Mo(110)-(2×1)-O (θ = 1/2, 3-fold hollow sites), surface Mo atom (bonded to H, 2 O and 10 Mo, and to As of the adsorbate; 1.0 Å below the adsorbate-free surface's top heavy atom) beside reacted AsH3 (split into AsH (on Mo) and 2 × H (on Mo)), adsorbed at a surface density of 0.89 × 10¹⁴ per cm²
functional: r²SCAN+rVV10
remark: other products may be lower
bonded Mo–H distance: 2.03 Å
shortest Mo–O bond: 2.08 Å
d_max(Mo–O): 2.09 Å
Mo-Mo bond length (min): 2.67 Å
maximum Mo–Mo bond length: 3.20 Å
length of the Mo-As bond to the adsorbed species: 2.79 Å